| Formula | Space group | Theory | Average volume per atom [Å3/atom] |
|---|---|---|---|
| Ta2WO7 (tantalum tungsten oxide) | Immm | r2SCAN+rVV10 | 12.7 |